Computed values

interface-adjacent O vacancy for o-Hf0.5Zr0.5O2(100) on a-Al2O3, 3.9 Å into the amorphous Al2O3 from interface 2, at a site bonded to 3 Al
functional: TASK
remark: one site in one model; a metastable level in HSE06; not converged with the cell's size; the same calculation in HSE06 missed its lab check
(+1/0) charge transition level above the VBM of orthorhombic Hf0.5Zr0.5O2: 3.03 eV